Computed values

Ca1 P2 Sr1 (space group P-62m, #189)
functional: r²SCAN+rVV10
m_e* (DOS): 0.73 m_e
CB effective density of states at 300 K: 1.6e+19 per cm³
energy separation to the next conduction band: 0.06 eV
hole effective mass: 0.60 m_e
effective hole mass for density of states calculations: 0.95 m_e
valence-band effective DOS at 300 K: 2.3e+19 per cm³

Ca1 Fe1 La1 O4 (space group I4mm, #107)
functional: r²SCAN+U
m_e* (DOS): 16 m_e
CB effective density of states at 300 K: 1.6e+21 per cm³
energy offset of the next same-spin conduction band: 0.00 eV
hole effective mass: 0.92 m_e
effective hole mass for density of states calculations: 4.0 m_e
valence-band effective DOS at 300 K: 2e+20 per cm³

Bi1 O6 Rh1 Sr3 (space group R-3c, #167)
functional: r²SCAN
m_e* (DOS): 12 m_e
CB effective density of states at 300 K: 1.1e+21 per cm³
energy separation to the next conduction band: 0.00 eV
hole effective mass: 2.4 m_e
effective hole mass for density of states calculations: 4.3 m_e
valence-band effective DOS at 300 K: 2.2e+20 per cm³

Co1 Cs1 S3 Tm1 (space group Cmcm, #63)
functional: r²SCAN+rVV10
m_e* (DOS): 4.9 m_e
CB effective density of states at 300 K: 2.7e+20 per cm³
energy offset of the next same-spin conduction band: 0.17 eV
hole effective mass: 1.3 m_e
effective hole mass for density of states calculations: 2.5 m_e
valence-band effective DOS at 300 K: 1e+20 per cm³

aluminium sulfide (Al2S3) (space group C2/m, #12)
functional: r²SCAN
m_e* (DOS): 0.89 m_e
CB effective density of states at 300 K: 2.1e+19 per cm³
energy separation to the next conduction band: 1.20 eV
hole effective mass: 1.3 m_e
effective hole mass for density of states calculations: 5.7 m_e
valence-band effective DOS at 300 K: 3.5e+20 per cm³

Cl6 H1 Pa1 (space group P-1, #2)
functional: r²SCAN+rVV10
m_e* (DOS): 42 m_e
CB effective density of states at 300 K: 6.9e+21 per cm³
energy separation to the next conduction band: 0.11 eV
hole effective mass: 3.9 m_e
effective hole mass for density of states calculations: 7.2 m_e
valence-band effective DOS at 300 K: 4.8e+20 per cm³

Cu1 Pb1 S2 Sc1 Se1 (space group Cmcm, #63)
functional: r²SCAN
m_e* (DOS): 1.4 m_e
CB effective density of states at 300 K: 4.3e+19 per cm³
energy separation to the next conduction band: 0.36 eV
hole effective mass: 0.74 m_e
effective hole mass for density of states calculations: 1.1 m_e
valence-band effective DOS at 300 K: 2.7e+19 per cm³

Fe2Nb2O7 (space group C2/m)
functional: r²SCAN+U
m_e* (DOS): 2.4 m_e
CB effective density of states at 300 K: 9.2e+19 per cm³
energy offset of the next same-spin conduction band: 0.18 eV
hole effective mass: 15 m_e
effective hole mass for density of states calculations: 13 m_e
valence-band effective DOS at 300 K: 1.2e+21 per cm³

double perovskite Cs2BiCuCl6 (space group Fm-3m)
functional: r²SCAN+rVV10
m_e* (DOS): 1.0 m_e
CB effective density of states at 300 K: 2.6e+19 per cm³
energy separation to the next conduction band: 1.76 eV
hole effective mass: 0.58 m_e
effective hole mass for density of states calculations: 1.6 m_e
valence-band effective DOS at 300 K: 5.1e+19 per cm³

Cl6 In1 La1 Pb1 (space group P-31c, #163)
functional: r²SCAN+rVV10
m_e* (DOS): 14 m_e
CB effective density of states at 300 K: 1.3e+21 per cm³
energy separation to the next conduction band: 0.00 eV
hole effective mass: 2.3 m_e
effective hole mass for density of states calculations: 2.9 m_e
valence-band effective DOS at 300 K: 1.2e+20 per cm³

C4H15N5O5S (space group P-1, #2)
functional: r²SCAN+rVV10
m_e* (DOS): 10 m_e
CB effective density of states at 300 K: 8e+20 per cm³
energy separation to the next conduction band: 0.00 eV
hole effective mass: 17 m_e
effective hole mass for density of states calculations: 11 m_e
valence-band effective DOS at 300 K: 9.5e+20 per cm³

MgMnSiO4 (space group Pnma)
functional: r²SCAN+U
m_e* (DOS): 0.42 m_e
CB effective density of states at 300 K: 6.9e+18 per cm³
energy offset of the next same-spin conduction band: 1.26 eV
hole effective mass: 18 m_e
effective hole mass for density of states calculations: 17 m_e
valence-band effective DOS at 300 K: 1.8e+21 per cm³